First-principles data

formula & system & method & remark & net s spin on the atom (in its PAW sphere) [electrons] & net p spin on the atom (in its PAW sphere) [electrons] & net d spin on the atom (in its PAW sphere) [electrons] \\
\hline
a-InGaZnO4 obtained at a quenching rate of 3 K ps⁻¹ & Ga atom (neighbours O at 1.84, 1.84 and 1.87 Å; H at 1.62 Å; nearest metal Ga at 3.01 Å; 1.62 Å from the defect) at an O vacancy holding one H (charge 0; as H on metal; the missing O was bonded to 1 In, 1 Ga and 2 Zn; nearest metals Ga at 2.0 Å, In at 2.1 Å, Zn at 2.1 Å, Ga at 2.9 Å and Zn at 3.3 Å) & DFT-r2SCAN & a learned potential made the glass; this form is never the stable one in HSE06 & 0.007 & 0.009 & 0.001 \\